The (11-20) surface of NbRuGe (P-6m2) (8.5 Å film) was studied in r2SCAN, where its work function equals 4.39 eV.

The (110) surface of GaPt₄Sc₅ (P4/mmm, tetragonal) (film thickness 9.3 Å) was studied in r2SCAN, where its work function equals 3.78 eV.

The (100) surface of BiTi₂ (I4/mmm, tetragonal) (film thickness 10.2 Å) was studied in BEEF-vdW, where its work function equals 4.13 eV.

Within vdW-DF, the (100) surface of AlTaY (P4/nmm, tetragonal) (film thickness 10.1 Å) is found to have a work function of 3.06 eV.

Within PBEsol, the (10-10) surface of hafnium(III) nitride (P6₃/mmc, hexagonal) (film thickness 13.5 Å) is found to have a work function of 3.80 eV. As measured, HfN (Fm-3m) has a work function of 3.7 eV.

The (100) surface of La2Cu2O5 (Pbam) (8.1 Å film) was studied in r2SCAN, where its work function equals 3.39 eV.

Within PBEsol, the (001) surface of La2HfZrPt2 (Ibam) (4.7 Å film) is found to have a work function of 2.87 eV.

Within r2SCAN, the (10-10) surface of ScPtSn (P63mc) (7.8 Å film) is found to have a work function of 4.72 eV.

The (110) surface of PdPtZrSc (F-43m, cubic) (film thickness 4.6 Å) was studied in MS1, where its work function equals 3.59 eV.

A (110)-oriented film of GaZn₂Y₃ (slab thickness of about 8 Å) was studied in mBEEF, where its work function equals 3.74 eV.

The (110) surface of CuPtSc (I4mm, tetragonal) (film thickness 9.5 Å) was studied in WC, where its work function equals 3.55 eV.

The (110) surface of CuAuSi (F-43m, cubic) (film thickness 6.1 Å) was studied in r2SCAN+rVV10+SOC, where its work function equals 4.76 eV.